DFT results

With DFT (PBEsol), we obtain for a neutral Ag-on-La antisite in MgLaAgSi2 in I-4m2 (25-atom cell, from the pure elements) an energy of formation of 3.6 eV.

Calculations on a neutral W interstitial in Zr3WN6 in Cmc21 (40-atom cell, from the pure elements) with DFT (PBEsol) yield an energy of formation of 2.8 eV.

With PET-OMAD-S (machine-learned potential), we obtain for the V_{N}⁰ defect (next to 2 Ti and 4 W) in Ti₂TaW₃N₆ in Pmm2, orthorhombic (vs. pure elements, 24 atoms/cell) an energy of formation of 2.8 eV.

With DFT (PBEsol), we obtain for the V_{Ni}⁰ defect in sigma-Ni₂P₂O₇ (vs. pure elements, 44 atoms/cell) (remark: not the ground state) an energy of formation of 2.3 eV.